Within ωB97M-V/SMD//B3LYP-D4, the third transition state in the aqueous cleavage of the Si-O bond of Si(OH)3-OSiH3 (a cluster model of SiO2) by H3PO4 with H3O⁺ (3 further explicit waters, etchant at 1 mol/L, its parts already together, associative path; at this point: Si-O breaks and H transfer) is found to have a WBI(Si–O_leaving) of 0.28, a charge of the central Si in Knizia's intrinsic atomic orbital scheme of 1.91 e and an IAO partial charge of the leaving oxygen atom of -0.84 e.
the first intermediate in the aqueous cleavage of the Si-O bond of Si(OH)2F-OSiH3 (a cluster model of SiO2) by HF with H3O⁺ (3 further explicit waters, etchant at 1 mol/L, its parts already together, associative path; at this point: adduct) was studied in ωB97M-V/SMD//B3LYP-D4, where its WBI(Si–O_leaving) equals 0.70, its charge of the central Si in Knizia's intrinsic atomic orbital scheme equals 1.96 e and its IAO partial charge of the leaving oxygen atom equals -1.02 e.
Within ωB97M-V/SMD//B3LYP-D4, the second transition state in the aqueous cleavage of the Si-O bond of Si(OPO(OH)2)(OSiH3)2-OSiH3 (a cluster model of SiO2) by HF (3 further explicit waters, etchant at 1 mol/L, associative path; at this point: H transfer) is found to have a WBI(Si–O_leaving) of 0.46, a charge of the central Si in Knizia's intrinsic atomic orbital scheme of 1.91 e and an IAO partial charge of the leaving oxygen atom of -0.91 e.
the intermediate in the aqueous cleavage of the Si-O bond of Si(NH2)(OH)2-OSiH3 (a cluster model of silicon oxynitride) by HF with H3O⁺ (3 further explicit waters, etchant at 1 mol/L, its parts already together, associative path; at this point: adduct) was studied in ωB97M-V/SMD//B3LYP-D4, where its WBI(Si–O_leaving) equals 0.69, its charge of the central Si in Knizia's intrinsic atomic orbital scheme equals 1.91 e, its IAO partial charge of the leaving oxygen atom equals -1.03 e and its Wiberg bond index (WBI) for the new Si-F bond equals 0.51.
the first transition state for Si–O bond cleavage in SiF3-OSi(OSiH3)3 (SiO2 cluster model) by HF in water (3 further explicit waters, etchant at 1 mol/L, associative path; at this point: Si-F forms and H transfer) was studied in ωB97M-V/SMD//B3LYP-D4, where its WBI(Si–O_leaving) equals 0.76, its charge of the central Si in Knizia's intrinsic atomic orbital scheme equals 2.11 e, its IAO partial charge of the leaving oxygen atom equals -1.00 e and its forming-bond Si–F Wiberg index equals 0.14.
the third intermediate in the aqueous cleavage of the Si-O bond of SiF3-OSi(OH)3 (a cluster model of SiO2) by HF with H3PO4 (3 further explicit waters, etchant at 1 mol/L, its parts already together, associative path; at this point: adduct) was studied in ωB97M-V/SMD//B3LYP-D4, where its WBI(Si–O_leaving) equals 0.40, its charge of the central Si in Knizia's intrinsic atomic orbital scheme equals 2.00 e and its IAO partial charge of the leaving oxygen atom equals -0.87 e.
the first intermediate in the aqueous cleavage of the Si-O bond of Si(OH)F2-OSi(OH)3 (a cluster model of SiO2) by HF2⁻ with NH4⁺ (3 further explicit waters, etchant at 1 mol/L, its parts already together, associative path; at this point: adduct) was studied in ωB97M-V/SMD//B3LYP-D4, where its WBI(Si–O_leaving) equals 0.67, its charge of the central Si in Knizia's intrinsic atomic orbital scheme equals 1.99 e and its IAO partial charge of the leaving oxygen atom equals -1.03 e.
Within ωB97M-V/SMD//B3LYP-D4, the second intermediate in the aqueous cleavage of the Si-O bond of Si(OH)3-OAl(OH)3⁻ (a cluster model of a silicate of Al) by OH⁻ (3 further explicit waters, etchant at 1 mol/L, associative path; at this point: adduct) (remark: continuum solvation is poor at so high a charge) is found to have a WBI(Si–O_leaving) of 0.39, a charge of the central Si in Knizia's intrinsic atomic orbital scheme of 1.86 e and an IAO partial charge of the leaving oxygen atom of -0.93 e.
Within ωB97M-V/SMD//B3LYP-D4, the fourth intermediate in the aqueous cleavage of the Si-O bond of SiF3-OB(OH)3⁻ (a cluster model of borosilicate glass) by H3PO4 (3 further explicit waters, etchant at 1 mol/L, associative path; at this point: adduct) is found to have a WBI(Si–O_leaving) of 0.37, a charge of the central Si in Knizia's intrinsic atomic orbital scheme of 1.94 e and an IAO partial charge of the leaving oxygen atom of -0.71 e.
Within ωB97M-V/SMD//B3LYP-D4, the third intermediate in the aqueous cleavage of the Si-O bond of SiF2-O in the ring SiF2O(SiH2O)3 (a cluster model of SiO2) by HF (3 further explicit waters, etchant at 1 mol/L, associative path; at this point: adduct) is found to have a WBI(Si–O_leaving) of 0.60, a charge of the central Si in Knizia's intrinsic atomic orbital scheme of 1.95 e and an IAO partial charge of the leaving oxygen atom of -1.04 e.
the first intermediate in the aqueous cleavage of the Si-O bond of Si(OSiH3)3-OH (a cluster model of SiO2) by HF2⁻ with NH4⁺ (3 further explicit waters, etchant at 1 mol/L, its parts already together, associative path; at this point: adduct) was studied in ωB97M-V/SMD//B3LYP-D4, where its WBI(Si–O_leaving) equals 0.72, its charge of the central Si in Knizia's intrinsic atomic orbital scheme equals 1.89 e, its IAO partial charge of the leaving oxygen atom equals -0.90 e and its Wiberg bond index (WBI) for the new Si-F bond equals 0.46.
Within ωB97M-V/SMD//B3LYP-D4, the intermediate in the aqueous cleavage of the Si-O bond of Si(OSiH3)2(CH3)-OSiH3 (a cluster model of a low-k organosilicate) by NH3 (3 further explicit waters, etchant at 1 mol/L, associative path; at this point: adduct) is found to have a WBI(Si–O_leaving) of 0.54, a charge of the central Si in Knizia's intrinsic atomic orbital scheme of 1.75 e, an IAO partial charge of the leaving oxygen atom of -1.00 e and a Wiberg bond index (WBI) for the new Si-N bond of 0.36.
Si(OH)3-OSiH3 (SiO2 cluster model) + H2O at TS1 of aqueous Si-O bond cleavage (no further explicit waters, etchant at 1 mol/L, associative path; at this point: Si-O forms) was studied in ωB97M-V/SMD//B3LYP-D4, where its WBI(Si–O_leaving) equals 0.61, its charge of the central Si in Knizia's intrinsic atomic orbital scheme equals 1.90 e, its IAO partial charge of the leaving oxygen atom equals -1.04 e and its forming-bond Si–O Wiberg index equals 0.37.
Within ωB97M-V/SMD//B3LYP-D4, transition state 3 in the aqueous-phase Si–O scission of the SiO2 model cluster Si(OH)2F-OSiH3 by HF (3 further explicit waters, etchant at 1 mol/L, associative path; at this point: Si-O breaks) is found to have a WBI(Si–O_leaving) of 0.22, a charge of the central Si in Knizia's intrinsic atomic orbital scheme of 2.00 e and an IAO partial charge of the leaving oxygen atom of -0.86 e.
Within ωB97M-V/SMD//B3LYP-D4, the first transition state in the aqueous cleavage of the Si-O bond of SiF3-OH by H3PO4 (3 further explicit waters, etchant at 1 mol/L, associative path; at this point: Si-O forms) (remark: the vibrations don't confirm a saddle) is found to have a WBI(Si–O_leaving) of 0.83, a charge of the central Si in Knizia's intrinsic atomic orbital scheme of 2.07 e, an IAO partial charge of the leaving oxygen atom of -0.92 e and a forming-bond Si–O Wiberg index of 0.19.
the first transition state in the aqueous cleavage of the Si-O bond of SiF3-OSO2OH (a cluster model of SiO2 in sulfuric acid) by F⁻ (3 further explicit waters, etchant at 1 mol/L, associative path; at this point: Si-F forms and H transfer) was studied in ωB97M-V/SMD//B3LYP-D4, where its WBI(Si–O_leaving) equals 0.74, its charge of the central Si in Knizia's intrinsic atomic orbital scheme equals 2.10 e, its IAO partial charge of the leaving oxygen atom equals -0.96 e and its forming-bond Si–F Wiberg index equals 0.12.
Within ωB97M-V/SMD//B3LYP-D4, the second intermediate in the aqueous cleavage of the Si-O bond of SiF3-OSiH3 (a cluster model of SiO2) by H2SO4 (3 further explicit waters, etchant at 1 mol/L, its parts already together, associative path; at this point: adduct) is found to have a WBI(Si–O_leaving) of 0.41, a charge of the central Si in Knizia's intrinsic atomic orbital scheme of 2.04 e and an IAO partial charge of the leaving oxygen atom of -0.84 e.
the intermediate in the aqueous cleavage of the Si-O bond of SiH2(OSiH3)-OSiH3 (a cluster model of hydrogen silsesquioxane) by water (helped by H3PO4) (3 further explicit waters, etchant at 1 mol/L, associative path; at this point: adduct) was studied in ωB97M-V/SMD//B3LYP-D4, where its WBI(Si–O_leaving) equals 0.48, its charge of the central Si in Knizia's intrinsic atomic orbital scheme equals 1.33 e and its IAO partial charge of the leaving oxygen atom equals -0.99 e.
the third intermediate in the aqueous cleavage of the Si-O bond of Si(CH2SiH3)(OH)2-OSiH3 (a cluster model of a low-k film or a silane's monolayer) by HF with H3O⁺ (3 further explicit waters, etchant at 1 mol/L, its parts already together, associative path; at this point: adduct) was studied in ωB97M-V/SMD//B3LYP-D4, where its WBI(Si–O_leaving) equals 0.36, its charge of the central Si in Knizia's intrinsic atomic orbital scheme equals 1.85 e, its IAO partial charge of the leaving oxygen atom equals -0.85 e and its Wiberg bond index (WBI) for the new Si-F bond equals 0.53.
the fourth transition state in the aqueous cleavage of the Si-O bond of Si(OH)3-OAl(OH)2(H2O) (a cluster model of a silicate of Al) by HF (3 further explicit waters, etchant at 1 mol/L, associative path; at this point: 2 H transfers) was studied in ωB97M-V/SMD//B3LYP-D4, where its WBI(Si–O_leaving) equals 0.44, its charge of the central Si in Knizia's intrinsic atomic orbital scheme equals 1.93 e and its IAO partial charge of the leaving oxygen atom equals -0.88 e.
Within ωB97M-V/SMD//B3LYP-D4, the first intermediate in the aqueous cleavage of the Si-O bond of Si(CH2SiH3)(OH)2-OSiH3 (a cluster model of a low-k film or a silane's monolayer) by HF with H3O⁺ (3 further explicit waters, etchant at 1 mol/L, its parts already together, associative path; at this point: adduct) is found to have a WBI(Si–O_leaving) of 0.71, a charge of the central Si in Knizia's intrinsic atomic orbital scheme of 1.84 e, an IAO partial charge of the leaving oxygen atom of -1.01 e and a Wiberg bond index (WBI) for the new Si-F bond of 0.52.
Within ωB97M-V/SMD//B3LYP-D4, the second transition state in the aqueous cleavage of the Si-O bond of Si(OH)3-OPO(OH)2 (a cluster model of phosphosilicate glass) by OH⁻ (3 further explicit waters, etchant at 1 mol/L, associative path; at this point: Si-O breaks) is found to have a WBI(Si–O_leaving) of 0.25, a charge of the central Si in Knizia's intrinsic atomic orbital scheme of 1.89 e and an IAO partial charge of the leaving oxygen atom of -1.04 e.
the third intermediate in the aqueous cleavage of the Si-O bond of SiF3-OAs(OH)2 (a cluster model of arsenic-doped oxide) by water (helped by H3PO4) (3 further explicit waters, etchant at 1 mol/L, associative path; at this point: adduct) was studied in ωB97M-V/SMD//B3LYP-D4, where its WBI(Si–O_leaving) equals 0.47, its charge of the central Si in Knizia's intrinsic atomic orbital scheme equals 2.03 e and its IAO partial charge of the leaving oxygen atom equals -0.79 e.
Within ωB97M-V/SMD//B3LYP-D4, the first intermediate in the aqueous cleavage of the Si-O bond of Si(OH)3-OTi(OH)3 (a cluster model of a silicate of Ti) by HF with H3O⁺ (3 further explicit waters, etchant at 1 mol/L, its parts already together, associative path; at this point: adduct) is found to have a WBI(Si–O_leaving) of 0.53, a charge of the central Si in Knizia's intrinsic atomic orbital scheme of 1.92 e, an IAO partial charge of the leaving oxygen atom of -0.74 e and a Wiberg bond index (WBI) for the new Si-F bond of 0.49.
Within ωB97M-V/SMD//B3LYP-D4, the intermediate for Si-O bond breaking in SiO2 wet etching by aqueous F⁻ (cluster model Si(OH)3-OSi(OH)3) (1 further explicit water, etchant at 1 mol/L, associative path; at this point: adduct) is found to have a WBI(Si–O_leaving) of 0.55, a charge of the central Si in Knizia's intrinsic atomic orbital scheme of 1.91 e, an IAO partial charge of the leaving oxygen atom of -1.05 e and a Wiberg bond index (WBI) for the new Si-F bond of 0.47.
Within ωB97M-V/SMD//B3LYP-D4, the second transition state in the aqueous cleavage of the Si-O bond of Si(OH)2-O in the ring Si(OH)2O(SiH2O)2 (a cluster model of strained SiO2) by HF (3 further explicit waters, etchant at 1 mol/L, associative path; at this point: Si-O breaks and H transfer) is found to have a WBI(Si–O_leaving) of 0.38, a charge of the central Si in Knizia's intrinsic atomic orbital scheme of 1.92 e and an IAO partial charge of the leaving oxygen atom of -0.93 e.
the first activated complex formed when an aqueous H2F3⁻ ion breaks the silicon–oxygen bond of the SiO2 model compound Si(OSiH3)2F-OSiH3 (3 further explicit waters, etchant at 1 mol/L, associative path; at this point: Si-F forms and H transfer) was studied in ωB97M-V/SMD//B3LYP-D4, where its WBI(Si–O_leaving) equals 0.70, its charge of the central Si in Knizia's intrinsic atomic orbital scheme equals 1.96 e, its IAO partial charge of the leaving oxygen atom equals -1.01 e and its forming-bond Si–F Wiberg index equals 0.18.
the third transition state in the aqueous cleavage of the Si-O bond of SiH2(OSiH3)-OSiH3 (a cluster model of hydrogen silsesquioxane) by H3PO4 (3 further explicit waters, etchant at 1 mol/L, associative path; at this point: Si-O breaks) was studied in ωB97M-V/SMD//B3LYP-D4, where its WBI(Si–O_leaving) equals 0.17, its charge of the central Si in Knizia's intrinsic atomic orbital scheme equals 1.35 e and its IAO partial charge of the leaving oxygen atom equals -0.88 e.
the second intermediate in the aqueous cleavage of the Si-O bond of Si(NH2)(OH)2-OSiH3 (a cluster model of silicon oxynitride) by H3PO4 (3 further explicit waters, etchant at 1 mol/L, associative path; at this point: adduct) was studied in ωB97M-V/SMD//B3LYP-D4, where its WBI(Si–O_leaving) equals 0.42, its charge of the central Si in Knizia's intrinsic atomic orbital scheme equals 1.87 e and its IAO partial charge of the leaving oxygen atom equals -0.85 e.
Within ωB97M-V/SMD//B3LYP-D4, the first transition state in the aqueous cleavage of the Si-O bond of Si(C2H5)(OH)2-OSiH3 (a cluster model of a low-k film or a silane's monolayer) by HF2⁻ (3 further explicit waters, etchant at 1 mol/L, associative path; at this point: Si-F forms) is found to have a WBI(Si–O_leaving) of 0.64, a charge of the central Si in Knizia's intrinsic atomic orbital scheme of 1.79 e, an IAO partial charge of the leaving oxygen atom of -1.03 e and a forming-bond Si–F Wiberg index of 0.22.
Within ωB97M-V/SMD//B3LYP-D4, the second transition structure along the aqueous reaction pathway for water-induced Si–O scission in SiO2 modeled as a Si(OH)3-OSiH3 cluster (4 further explicit waters, in pure water, associative path; at this point: H transfer) is found to have a WBI(Si–O_leaving) of 0.42, a charge of the central Si in Knizia's intrinsic atomic orbital scheme of 1.87 e and an IAO partial charge of the leaving oxygen atom of -0.90 e.
Within ωB97M-V/SMD//B3LYP-D4, the second transition state in the aqueous cleavage of the Si-O bond of Si(CH3)3-OSiH3 (a cluster model of a low-k organosilicate) by NH2OH (by its O) (3 further explicit waters, etchant at 1 mol/L, associative path; at this point: Si-O breaks) is found to have a WBI(Si–O_leaving) of 0.12, a charge of the central Si in Knizia's intrinsic atomic orbital scheme of 1.52 e and an IAO partial charge of the leaving oxygen atom of -1.04 e.